Relaxed structures from a DFT study of interstitial Be at the As core of the 30° Shockley partial in BAs (F-43m)

They can include metastable forms and reference structures, such as a clean host or a free molecule. Learned potentials proposed many of the starting structures, and made any amorphous part.

The defect in the dipole's cell (As288B288Be, charge -1), relaxed in r2SCAN:
577
Lattice="18.0959 -16.6167 0.8433 17.1672 16.6167 -0.6945 0 0 13.5337" pbc="T T T"
As 10.556 7.937 -0.267
As 22.327 7.951 -0.151
B 12.53 8.629 -0.17
B 24.267 8.658 -0.219
B 14.592 3.104 -0.064
B 20.453 3.115 -0.051
As 14.536 5.176 -0.118
As 20.406 5.185 -0.096
B 16.49 5.865 -0.096
B 22.344 5.886 -0.141
As 16.468 7.936 -0.106
B 18.42 8.624 -0.102
As 12.544 10.713 -0.146
As 18.421 10.692 -0.075
B 14.518 11.394 -0.083
B 20.367 11.381 -0.097
As 18.52 2.417 -0.025
As 20.382 13.444 -0.035
As 14.562 13.469 -0.01
B 16.532 14.163 0.018
As 10.937 -0.39 0.092
B 12.829 0.328 0.056
B 10.968 -2.464 0.217
B 22.662 -2.409 0.222
As 9.064 -3.226 0.329
As 24.715 -5.86 0.381
B 9.061 -5.265 0.364
As 26.688 -3.021 0.422
As 7.1 -5.909 0.489
B 26.685 -5.135 0.472
B 5.133 -2.468 0.603
B 28.704 -2.378 0.777
As 5.028 -0.404 0.879
B 3.19 0.337 0.894
As 34.742 -0.358 0.995
B 32.833 0.349 1.033
As 3.528 2.414 1.05
B 5.552 3.118 1.149
As 28.847 -0.298 1.161
As 5.591 5.189 1.179
B 29.114 3.184 1.298
As 29.143 5.233 1.322
B 7.59 5.838 1.322
B 25.257 5.923 1.439
As 25.245 7.974 1.443
B 9.57 8.655 1.39
As 9.651 2.351 1.497
As 27.181 2.523 1.487
As 11.57 5.165 1.492
As 23.328 5.202 1.537
As 13.52 7.941 1.539
As 21.442 2.425 1.641
B 11.61 3.086 1.553
B 23.366 3.133 1.579
As 17.477 5.177 1.606
B 13.534 5.863 1.553
B 19.423 5.869 1.596
As 19.401 7.938 1.585
B 15.483 8.627 1.582
B 21.347 8.631 1.554
As 15.491 10.702 1.611
As 21.344 10.696 1.574
B 17.451 11.389 1.629
As 8.041 -0.495 1.668
B 9.898 0.289 1.73
B 21.542 0.351 1.724
As 15.587 2.412 1.653
B 17.529 3.106 1.654
As 17.485 13.464 1.7
B 19.434 14.16 1.694
As 13.768 -0.358 1.78
As 19.613 -0.348 1.754
As 25.4 -0.295 1.75
B 15.696 0.34 1.759
As 15.785 -14.177 1.866
B 17.743 -13.48 1.862
As 17.8 -11.407 1.918
B 19.764 -10.718 1.939
B 15.874 -7.947 1.944
As 15.86 -5.878 1.925
B 17.807 -5.187 1.918
As 11.922 -3.136 1.92
As 17.764 -3.115 1.864
B 13.851 -2.431 1.867
B 19.707 -2.421 1.865
B 13.919 -10.7 1.959
As 13.926 -8.637 1.971
As 19.785 -8.642 1.956
B 21.75 -7.954 1.999
As 21.744 -5.875 1.975
B 11.955 -5.203 1.97
B 23.706 -5.178 2.037
As 23.673 -3.096 1.964
B 8.063 -2.527 2.001
B 25.622 -2.36 2.022
As 25.701 -8.674 2.139
B 10.029 -7.964 2.063
As 10.017 -5.909 2.055
As 27.679 -5.86 2.208
B 6.119 -5.227 2.207
As 6.118 -3.168 2.243
B 27.166 0.571 2.174
B 29.663 -5.197 2.378
As 29.702 -3.117 2.455
B 31.701 -2.444 2.533
Be 6.277 0.35 2.541
As 2.3 -0.363 2.571
B 0.401 0.344 2.598
As 31.887 -0.359 2.71
B 30.015 0.346 2.784
As 30.078 2.449 2.932
As 6.567 2.465 2.863
B 28.173 5.927 3.03
B 8.586 3.062 3.097
B 26.211 3.291 3.137
As 8.599 5.15 3.062
As 26.211 5.296 3.127
B 10.565 5.864 3.15
As 10.562 7.955 3.118
B 22.349 5.881 3.241
As 22.327 7.946 3.232
B 12.532 8.639 3.216
B 24.271 8.641 3.164
As 12.544 10.722 3.241
As 12.622 2.399 3.292
As 24.33 2.462 3.275
B 14.578 3.099 3.319
B 20.46 3.111 3.331
As 14.529 5.173 3.265
As 20.41 5.182 3.286
B 16.485 5.864 3.288
As 16.467 7.936 3.277
B 18.421 8.625 3.282
As 18.426 10.697 3.308
B 14.517 11.397 3.306
B 20.376 11.387 3.288
B 18.628 0.343 3.438
B 24.367 0.37 3.388
As 18.525 2.416 3.355
As 14.556 13.473 3.383
As 20.405 13.458 3.353
B 16.523 14.165 3.411
B 16.774 -2.424 3.541
As 10.796 -0.388 3.498
As 16.696 -0.351 3.453
As 22.486 -0.337 3.453
B 12.739 0.328 3.45
As 18.687 -14.182 3.551
B 14.845 -13.468 3.582
B 20.666 -13.484 3.58
As 14.884 -11.399 3.632
As 20.733 -11.41 3.637
B 16.834 -10.711 3.617
As 16.85 -8.64 3.633
B 18.804 -7.951 3.641
As 18.794 -5.878 3.621
B 14.879 -5.19 3.614
B 20.748 -5.188 3.645
As 14.837 -3.121 3.561
As 20.705 -3.115 3.583
B 10.924 -2.452 3.608
B 22.649 -2.409 3.608
B 22.711 -10.723 3.703
As 11.008 -8.642 3.731
As 22.736 -8.642 3.711
B 12.952 -7.949 3.671
As 12.937 -5.887 3.652
As 8.995 -3.138 3.735
B 24.713 -7.961 3.8
As 24.718 -5.862 3.763
B 9.028 -5.212 3.76
As 26.703 -3.036 3.799
As 7.09 -5.915 3.872
B 26.691 -5.142 3.853
B 5.18 -2.467 4.016
B 27.224 0.566 3.999
B 28.732 -2.395 4.14
As 5.248 -0.391 4.233
B 3.346 0.336 4.257
As 34.705 -0.357 4.418
As 28.977 -0.321 4.423
As 3.554 2.429 4.418
B 32.794 0.349 4.455
B 5.555 3.151 4.508
B 29.134 3.191 4.646
As 5.593 5.209 4.576
As 27.213 2.516 4.717
As 29.15 5.235 4.69
B 7.589 5.855 4.71
As 25.244 7.972 4.845
B 9.57 8.661 4.777
As 9.622 2.357 4.879
B 11.598 3.079 4.941
As 11.564 5.163 4.877
As 23.325 5.202 4.929
B 13.531 5.86 4.938
B 25.256 5.922 4.851
As 13.519 7.939 4.922
B 21.346 8.625 4.938
As 25.526 -0.28 5.011
As 15.587 2.412 5.03
As 21.439 2.424 5.032
B 17.53 3.105 5.033
B 23.361 3.134 4.97
As 17.477 5.176 4.987
B 19.423 5.867 4.977
As 19.4 7.936 4.968
B 15.484 8.626 4.965
As 15.495 10.701 4.993
As 21.342 10.688 4.961
B 17.457 11.391 5.012
As 13.769 -0.36 5.137
B 15.698 0.339 5.121
B 21.527 0.35 5.13
As 17.495 13.465 5.08
B 19.449 14.165 5.072
As 17.766 -3.117 5.245
B 13.848 -2.434 5.24
B 19.707 -2.423 5.25
As 19.608 -0.349 5.151
B 9.779 0.297 5.202
As 15.775 -14.176 5.26
B 17.735 -13.476 5.254
As 17.796 -11.404 5.305
B 13.923 -10.698 5.336
B 19.761 -10.713 5.325
As 13.93 -8.638 5.35
As 19.785 -8.638 5.341
B 15.876 -7.948 5.325
As 15.862 -5.88 5.306
B 11.955 -5.208 5.347
B 17.808 -5.188 5.3
As 11.918 -3.14 5.292
As 23.686 -3.084 5.342
B 10.029 -7.973 5.435
B 21.751 -7.948 5.386
As 10.019 -5.92 5.421
As 21.748 -5.869 5.359
B 23.713 -5.171 5.418
B 25.648 -2.346 5.385
As 25.701 -8.664 5.529
B 8.039 -2.541 5.513
As 27.676 -5.856 5.597
B 6.117 -5.25 5.599
As 6.113 -3.2 5.654
B 29.657 -5.19 5.768
As 29.688 -3.105 5.851
B 31.68 -2.436 5.926
As 8.025 -0.546 5.939
As 2.361 -0.356 5.915
B 6.193 0.323 5.927
B 0.455 0.348 5.955
As 31.782 -0.344 6.128
B 29.839 0.382 6.209
As 6.519 2.391 6.199
As 30.026 2.464 6.323
As 8.578 5.131 6.449
B 28.182 5.904 6.407
B 8.571 3.023 6.485
B 26.272 3.119 6.509
As 26.246 5.202 6.503
B 10.557 5.847 6.535
As 10.557 7.945 6.501
B 24.265 8.644 6.55
As 14.535 5.176 6.648
B 22.343 5.881 6.625
As 22.324 7.944 6.617
B 12.531 8.632 6.598
As 12.545 10.716 6.621
B 24.517 0.381 6.737
As 12.64 2.4 6.67
As 18.522 2.415 6.737
As 24.352 2.443 6.65
B 14.59 3.103 6.699
B 20.454 3.113 6.714
As 20.406 5.182 6.669
B 16.49 5.866 6.671
As 16.469 7.938 6.661
B 18.424 8.627 6.666
As 18.428 10.699 6.693
B 14.52 11.396 6.685
B 20.379 11.388 6.674
As 20.402 13.461 6.739
As 16.698 -0.353 6.824
As 22.567 -0.337 6.815
B 12.81 0.328 6.816
B 18.618 0.342 6.815
As 14.564 13.471 6.758
B 16.534 14.166 6.786
As 18.703 -14.177 6.928
As 14.842 -3.126 6.935
B 16.776 -2.426 6.919
As 10.9 -0.386 6.873
B 14.819 -13.473 6.971
B 20.681 -13.48 6.954
As 14.873 -11.401 7.017
As 20.738 -11.405 7.019
B 16.828 -10.712 7.002
As 16.848 -8.639 7.017
B 12.953 -7.96 7.05
B 18.804 -7.95 7.026
As 12.94 -5.897 7.028
As 18.795 -5.876 7.004
B 14.88 -5.196 6.992
B 20.751 -5.185 7.03
As 20.711 -3.11 6.965
B 10.947 -2.472 6.991
B 22.663 -2.409 6.988
B 22.713 -10.713 7.091
As 11.009 -8.66 7.107
As 22.736 -8.636 7.101
As 24.715 -5.857 7.15
B 9.061 -5.296 7.146
As 9.051 -3.27 7.126
B 24.712 -7.955 7.187
B 26.685 -5.133 7.24
As 26.687 -3.02 7.19
As 7.096 -5.929 7.259
B 5.178 -2.466 7.39
B 28.703 -2.377 7.545
As 5.218 -0.366 7.579
B 3.323 0.347 7.633
As 34.742 -0.356 7.766
B 32.832 0.351 7.804
As 3.543 2.43 7.805
As 28.842 -0.297 7.929
B 5.556 3.104 7.889
As 5.598 5.184 7.949
B 29.113 3.185 8.065
As 29.142 5.233 8.087
B 7.588 5.845 8.098
B 25.258 5.915 8.206
As 25.248 7.962 8.208
B 9.57 8.656 8.159
As 9.662 2.355 8.259
As 27.18 2.523 8.254
B 11.624 3.086 8.321
B 23.365 3.131 8.346
As 11.573 5.165 8.259
As 23.327 5.198 8.304
B 13.538 5.864 8.321
As 13.521 7.942 8.306
B 15.486 8.629 8.349
B 21.349 8.627 8.322
As 21.347 10.691 8.345
As 15.598 2.413 8.412
As 21.442 2.423 8.407
B 17.536 3.108 8.416
As 17.481 5.178 8.371
B 19.426 5.869 8.362
As 19.403 7.938 8.353
As 15.494 10.705 8.377
B 17.456 11.393 8.396
As 13.829 -0.363 8.505
As 19.614 -0.348 8.517
As 25.397 -0.295 8.519
B 15.734 0.34 8.497
B 21.543 0.35 8.489
As 17.492 13.468 8.465
B 19.448 14.164 8.458
As 15.784 -14.174 8.634
B 17.743 -13.476 8.63
As 17.766 -3.115 8.627
B 13.871 -2.438 8.618
B 19.708 -2.421 8.63
B 9.941 0.305 8.556
As 17.799 -11.404 8.686
B 13.918 -10.7 8.725
B 19.763 -10.716 8.708
As 13.927 -8.638 8.735
As 19.784 -8.64 8.726
B 15.874 -7.947 8.71
As 15.861 -5.879 8.689
As 21.743 -5.872 8.747
B 11.969 -5.225 8.726
B 17.808 -5.187 8.684
As 11.947 -3.159 8.669
As 23.671 -3.095 8.732
As 8.106 -0.567 8.653
B 10.042 -8.001 8.818
B 21.748 -7.95 8.773
As 10.042 -5.963 8.806
B 23.705 -5.176 8.806
B 8.086 -2.597 8.83
B 25.621 -2.359 8.79
As 25.7 -8.67 8.913
B 27.163 0.571 8.944
As 27.679 -5.86 8.977
B 6.125 -5.247 8.979
As 6.133 -3.193 9.028
B 29.662 -5.197 9.145
As 29.7 -3.117 9.222
B 6.3 0.305 9.247
B 31.699 -2.443 9.299
As 2.36 -0.36 9.304
B 0.441 0.346 9.34
As 31.882 -0.357 9.474
B 30.011 0.348 9.551
As 6.562 2.367 9.577
As 30.076 2.452 9.7
As 8.588 5.119 9.831
B 28.175 5.921 9.799
B 8.601 3.006 9.868
B 26.21 3.29 9.906
As 26.212 5.294 9.896
B 10.563 5.845 9.918
As 10.557 7.944 9.885
B 24.274 8.631 9.932
As 24.329 2.461 10.043
As 14.54 5.179 10.031
B 22.35 5.879 10.008
As 16.471 7.941 10.044
As 22.329 7.942 9.999
B 12.53 8.633 9.983
B 18.426 8.63 10.049
As 12.542 10.718 10.007
As 12.659 2.401 10.05
As 18.527 2.416 10.122
B 14.6 3.108 10.082
B 20.46 3.111 10.098
As 20.411 5.181 10.053
B 16.493 5.869 10.054
As 18.431 10.701 10.076
B 14.516 11.396 10.071
B 20.383 11.393 10.055
As 14.556 13.472 10.147
As 20.414 13.465 10.12
As 11.02 -0.392 10.203
As 16.706 -0.351 10.215
As 22.482 -0.336 10.222
B 12.886 0.332 10.165
B 18.633 0.343 10.203
B 24.363 0.369 10.156
B 16.524 14.165 10.172
As 18.696 -14.18 10.312
B 14.843 -13.466 10.349
B 20.676 -13.486 10.345
As 14.847 -3.123 10.324
B 16.781 -2.424 10.305
As 14.882 -11.397 10.4
As 20.736 -11.412 10.403
B 16.832 -10.709 10.385
As 16.848 -8.638 10.401
B 12.955 -7.954 10.437
B 18.802 -7.949 10.409
As 12.945 -5.893 10.418
As 18.792 -5.876 10.389
B 14.883 -5.192 10.379
B 20.745 -5.185 10.414
As 20.702 -3.113 10.352
B 10.981 -2.477 10.352
B 22.647 -2.408 10.376
B 22.717 -10.737 10.471
As 11.014 -8.653 10.5
As 22.738 -8.649 10.482
As 24.717 -5.862 10.532
B 9.074 -5.307 10.505
As 9.078 -3.279 10.473
B 24.712 -7.961 10.571
As 7.106 -5.93 10.639
B 26.69 -5.143 10.621
As 26.702 -3.036 10.567
B 5.198 -2.461 10.763
B 27.222 0.567 10.768
B 28.731 -2.395 10.907
As 5.298 -0.378 10.954
B 3.37 0.33 10.997
As 34.718 -0.358 11.163
As 28.975 -0.321 11.19
B 32.802 0.349 11.208
As 3.553 2.414 11.184
B 5.564 3.07 11.268
As 5.606 5.163 11.332
B 29.133 3.193 11.416
As 27.212 2.516 11.485
As 29.149 5.238 11.463
B 7.592 5.833 11.478
B 9.568 8.653 11.544
As 8.352 -0.604 11.61
As 9.685 2.318 11.637
As 11.577 5.161 11.641
B 25.256 5.922 11.62
As 25.247 7.97 11.615
B 11.629 3.084 11.703
B 23.36 3.134 11.739
As 23.325 5.202 11.697
B 13.539 5.863 11.704
B 19.427 5.871 11.744
As 13.522 7.94 11.688
As 19.404 7.941 11.735
B 15.485 8.627 11.731
B 21.352 8.634 11.703
As 21.352 10.701 11.726
As 25.524 -0.28 11.778
As 15.596 2.414 11.799
As 21.438 2.425 11.801
B 17.536 3.108 11.801
As 17.481 5.179 11.754
As 15.494 10.701 11.759
B 17.454 11.389 11.777
As 17.49 13.462 11.843
B 19.439 14.161 11.834
As 13.809 -0.359 11.909
As 19.601 -0.348 11.924
B 10.11 0.267 11.858
B 15.723 0.341 11.894
B 21.522 0.35 11.901
As 15.778 -14.176 12.023
B 17.739 -13.478 12.017
As 17.762 -3.115 12.017
B 13.867 -2.434 12.007
B 19.704 -2.421 12.02
As 17.797 -11.405 12.07
B 13.922 -10.696 12.106
B 19.762 -10.717 12.092
As 13.928 -8.635 12.122
As 19.785 -8.64 12.108
B 15.874 -7.945 12.095
As 15.86 -5.878 12.077
As 21.747 -5.869 12.126
B 11.966 -5.214 12.114
B 17.806 -5.186 12.07
As 11.943 -3.147 12.059
As 23.685 -3.084 12.109
B 10.038 -7.986 12.21
B 21.75 -7.95 12.152
As 10.035 -5.942 12.197
B 23.712 -5.17 12.186
B 8.139 -2.587 12.169
B 25.647 -2.346 12.153
As 25.7 -8.678 12.295
As 27.675 -5.861 12.363
B 6.134 -5.222 12.359
As 6.155 -3.158 12.405
B 29.656 -5.193 12.534
As 29.688 -3.107 12.617
B 31.682 -2.437 12.691
As 2.348 -0.362 12.667
B 0.445 0.345 12.699
B 5.991 0.298 12.828
As 31.79 -0.345 12.888
B 29.844 0.381 12.972
As 6.504 2.355 13.012
As 30.028 2.463 13.089
B 8.589 2.968 13.246
As 8.582 5.099 13.208
B 28.18 5.91 13.183
B 7.46 -0.192 13.261
B 26.272 3.121 13.278
As 26.246 5.205 13.273
B 10.558 5.836 13.298
As 12.646 2.399 13.442
As 24.352 2.444 13.418
B 24.516 0.382 13.504
As 16.684 -0.351 13.612
As 22.565 -0.337 13.583
B 18.609 0.343 13.595
As 18.703 -14.183 13.691
B 14.821 -13.474 13.737
B 20.682 -13.489 13.726
As 14.836 -3.121 13.715
As 20.709 -3.109 13.733
B 16.772 -2.424 13.694
As 14.874 -11.401 13.784
As 20.739 -11.414 13.783
B 16.829 -10.713 13.769
B 22.716 -10.73 13.847
As 16.847 -8.64 13.785
B 12.95 -7.953 13.824
B 18.803 -7.95 13.792
As 12.936 -5.889 13.807
As 18.794 -5.876 13.772
B 14.877 -5.191 13.766
B 20.75 -5.185 13.796
As 11.006 -8.651 13.888
As 22.738 -8.646 13.857
B 24.712 -7.96 13.95
